Compound & Symmetry & Case & Functional & Remark & Result \\
\hline
YPdZn & P31m & scandium substitutional on yttrium, 1 in every 9 substituted & r²SCAN+SOC & doubtful: it includes the strain energy of another functional's geometry & substitution energy 0.24 eV \\
Hf$_3$TiIn & Cmcm & (001) surface plane, 6.5-Å-thick slab & GAM & - & work function 3.76 eV \\
BaSb & P$\bar{6}$2m & potassium substitutional on barium (site 2 of 2), 1 in every 18 substituted & SG4 & doubtful: it includes the strain energy of another functional's geometry & substitution energy 1.80 eV \\
Mg$_2$MnCl$_6$ & - & neutral magnesium-on-chlorine antisite defect (next to 2 Mg and 1 Mn) in a sheet, 27 atoms/cell & DFT-HSE06 & - & height between the outermost atoms 4.188 Å; mean outward shift of the defect site's first shell of neighbours -0.088 Å; largest shift of a host atom 0.292 Å \\
Sc$_4$Ga$_3$Si & Pmm2 & neutral vacant scandium site (next to 3 Ga and 4 Si), 32 atoms/cell & DFT-HSE06 & - & density of states within about 0.4 eV of the Fermi level 0.517 states/eV per atom \\
NbRh$_2$Al$_3$ & P4/mmm & (110) surface plane, 4.2-Å-thick slab & PET-OMat-S (machine-learned potential) & - & surface energy 1.70 J/m2 \\
PdAu3 & P63/mmc & Li substituting for Pd, 1 in 6 & r²SCAN+rVV10 & doubtful & substitution energy -1.07 eV \\
CaAuZn$_2$ & - & (010)-oriented slab, ~10 Å thick, indexed on the ordered crystal's axes, outermost Ca replaced by Sr & DFT-PBEsol & - & work function 2.42 eV \\
Ba$_2$WO$_5$ & Pnma & phosphorus substitutional on oxygen (site 3 of 4), 1 in every 20 substituted & r²SCAN+D3(BJ)-ATM & doubtful & net spin moment of the cell 0.500 μB; largest spin moment on one atom 0.243 μB \\
tetragonal AgInGeS₄ & I-4, No. 82 & Cl on the S site (Cl_S), on 1 of 20 sublattice sites & DFT-r2SCAN & - & substitution energy 0.40 eV \\
ScAgGa & Immm & (100) surface plane, 6.7-Å-thick slab & DFT-PBEsol & - & surface energy 1.52 J/m2 \\
LaYAl$_2$ & P4/mmm & cadmium substitutional on aluminum, 1 in every 16 substituted & DFT-r2SCAN & - & substitution energy 0.03 eV \\
V$_3$Mo$_3$Sb$_2$ & R32 & tungsten substitutional on molybdenum, 1 in every 12 substituted & DFT-HSE06 & - & density of states within about 0.4 eV of the Fermi level 0.497 states/eV per atom \\
Ge$_8$Si$_5$C$_3$ & Cm & phosphorus substitutional on silicon (site 1 of 5), 1 in every 15 substituted & DFT-HSE06 & doubtful: it includes the strain energy of another functional's geometry & substitution energy 0.28 eV \\
wurtzite-stannite MgCu$_2$SiS$_4$ & - & titanium substitutional on copper, 1 in every 8 substituted & DFT-HSE06 & - & substitution energy 0.68 eV \\
Cu$_5$In & Cmmm & - & PET-OMAD-S (machine-learned potential) & - & volume 12.9 Å³/atom \\
Hf$_3$Zr$_2$CN$_4$ & I4mm & (110) surface plane, 9.1-Å-thick slab & DFT-PBEsol & - & work function 2.39 eV \\
K$_2$AuAgO$_4$ & Amm2 & (010) surface plane, 4.3-Å-thick slab & HSEsol & - & electron affinity 2.21 eV \\
InGaSe$_3$ & C2/m & ultrathin sheet, 1L & HSE06+D3(BJ) & doubtful: it includes the strain energy of another functional's geometry & formation energy -0.51 eV/atom \\
Co$_8$Pt$_3$ & C2/m & (100) surface plane, 11.7-Å-thick slab & DFT-PBEsol & - & surface energy 2.87 J/m2 \\
TiVN & P3m1 & neutral N vacancy, 27-atom cell & DFT (LDA) & - & density of states within about 0.4 eV of the Fermi level 0.689 states/eV per atom \\
LaAu$_2$Ge$_2$ & P4/nmm & neutral vacant gold site (4-fold site), 30-atom supercell, elemental reference states & DFT-HSE06 & doubtful: it includes the strain energy of another functional's geometry & formation energy 1.25 eV \\
FePt$_4$Pd & P4/mmm & (110) surface plane, 5.8-Å-thick slab & HISS & doubtful: it includes the strain energy of another functional's geometry & surface energy 1.99 J/m2 \\
Ga$_5$PAs$_3$Sb & R3m & (11$\bar{2}$0) surface plane, 6.1-Å-thick slab & WC & doubtful: it includes the strain energy of another functional's geometry & surface energy 0.68 J/m2 \\